Crystal & System & Functional & Remark & Schottky barrier height change for electrons relative to the clean interface [eV] \\
\hline
Pt segregated on the Ti site at the C49-TiSi$_{2}$(010)/Si(001) contact interface & 1.69×10¹⁴ cm⁻² & r²SCAN & another sort of site lies lower; an idealized interface; this method failed its lab check & 0.15 \\
Ge in place of Ga at the interface of Au(001) on GaAs(001) & 1.56×10¹⁴ per cm² & r²SCAN & an idealized interface; this method failed its lab check on Si and Ge & -0.13 \\